{"formula": "hexagonal Re2MgN4", "sg": "P63/mmc, hexagonal", "xc": "HSE06", "calculated energy band gap [eV]": 1.02}
{"formula": "NaU2Hf4P7", "sg": "P-6m2", "case": "(0001) surface", "xc": "r2SCAN", "workfunction [eV]": 1.71}
{"formula": "rhombohedral Zn2Mg5O7", "sg": "R-3m, rhombohedral", "xc": "HSE06", "calculated energy band gap [eV]": 5.08}
{"formula": "ScBi", "sg": "P63/mmc", "case": "(10-10) surface", "xc": "RPBE", "ΔE_N (RPBE) [eV]": 0.03}
{"formula": "hexagonal Bi3Zr2Lu3 (0001)", "sg": "P63/mcm, hexagonal", "xc": "r²SCAN+rVV10", "workfunction [eV]": 3.22}
{"formula": "tetragonal SnBaAs2", "sg": "I4/mcm, tetragonal", "xc": "r²SCAN+rVV10", "net spin moment [μ_B/atom]": 0.00}
{"formula": "orthorhombic Ti2Ge", "sg": "Pnma, orthorhombic", "xc": "r2SCAN", "remark": "the magnetic order is undecided", "largest atom-resolved magnetic moment [μB]": 0.67, "magnetic polarization J [T]": 0.00, "absolute spin polarisation at the Fermi level [%]": 0.00, "FM stabilisation energy against the most favourable competing order [meV per magnetic atom]": -3}
{"formula": "orthorhombic BiPbLa2", "sg": "Cmcm, orthorhombic", "xc": "r²SCAN+rVV10", "formation enthalpy [eV atom⁻¹]": -1.04}